{"compound": "amorphous InGaZnO4 with 6.9 OH/nm²", "system": "reaction [C6H6N]* + MoO2Cl2 → Cl* + [C6H6N]MoO2Cl at a full inhibitor layer of aniline (bound by aniline + OH* → C6H6N* + H2O; 4.3 per nm²), 1.16 nm² supercell, gas pressure 10 Pa", "method": "transition-state theory on optB88-vdW//r²SCAN+rVV10", "remark": "not checked against measurements; from a constrained structure, not a true saddle; one patch of a glass that a learned potential made; the slab has a lower form; with estimated vibrations", "log10 of net reaction events per site per second at 250 °C, disregarding competing reactions": -1.5, "log10 of net reaction events per site per second at 400 °C, disregarding competing reactions": -1.2, "log10 of net reaction events per site per second at 550 °C, disregarding competing reactions": -0.9}